- In5AlP6 (space group Pm), neutral In-on-P antisite (site 6 of 6), 24-atom cell: WC calculated HOMO-LUMO energy gap ΔE$_{HL}$ 0.000 eV
- trigonal Zr$_4$Nb$_2$C$_3$N$_3$ (space group P-3m1, #164): GGA-PBEsol a-axis lattice constant 3.211 Å, c 15.75 Å
- KI (space group Pm-3m), (110) surface, 12.3 Å film: PBEsol+D3 electron affinity χ 2.2 eV [expt.: KI (Fm-3m): electron affinity = 1.1 eV]
- LaCu2Ge2 (space group I4/mmm), (100) surface, 6.4 Å film: r²SCAN calculated bandgap energy 0.0 eV
- HfSnO4 (space group Pmn21), Pb substituting for Sn, 1 in 4: GGA-PBE substitution energy E$_{sub}$ 2.6 eV
- rhombohedral GaAlO$_3$ (space group R-3, #148), neutral interstitial Al, 40-atom supercell: GGA-PBE M$_{tot}$ per cell 1 μ_B, maximum local spin moment 0.185 μ_B
- trigonal PbSi$_5$C$_6$ (space group P3m1, #156), neutral Si on the C site (site 2 of 6), pure-element reservoirs, 36-atom supercell: revPBE (remark: doubtful: it includes the strain energy of another functional's geometry) E$_f$ 3.3 eV
- trigonal InGaAsSb (11-20) surface (space group P3m1, #156), 8.7 Å thin film: DFT-LDA VBM depth below vacuum 5.1 eV
- monoclinic TaVNb$_2$O$_{10}$ (space group Cm, #8): MACE-MPA-0+D3(BJ) (machine-learned potential) maximum zone-centre phonon frequency ω$_{max}$ of the modelled cell 965.6 1/cm
- TaMoCo6 (space group P4/mmm), neutral Co vacancy (next to 8 Co and 4 Mo), 32-atom cell: GGA-PBE near-Fermi-level density of states (DOS, window half-width ≈ 0.4 eV) 0.943 states/eV per atom, DOS spin polarization near E$_F$ -12.66 %, maximum local spin moment 0.452 μ_B
- rock-salt magnesium monoxide, neutral Mg monovacancy, 54-atom supercell: LAK M$_{tot}$ per cell 2 μ_B, maximum local spin moment 0.187 μ_B
- cubic Mg$_2$CdPr (space group Fm-3m, #225): GGA-PBE elastic Debye temperature θ$_D$ 213.8 K
- In2GaAlN4 (space group P21), Zn substituting for Ga, 1 in 4: r²SCAN+rVV10 (remark: doubtful: it includes the strain energy of another functional's geometry) substitution energy E$_{sub}$ 2.5 eV
- trigonal Ga$_4$SeS$_3$ (space group P3m1, #156), neutral Ga on the Se site, 32-atom simulation cell, -0.8% equibiaxial strain parallel to (0001): rev-vdW-DF2 (remark: doubtful) M$_{tot}$ per cell 0.110 μ_B, maximum local spin moment 0.011 μ_B
- ZrSi, (010) film, about 8 Å thick, with Sn for the outermost Si: HSE03 vacuum work function 4.2 eV
- trigonal TaNbN (11-20) surface (space group P3m1, #156), 7.7 Å thin film: GGA-PBEsol mean NN distance 2.083 Å, extent of the slab's atomic coordinates along the surface normal 6.183 Å, shortest interatomic distance 2.008 Å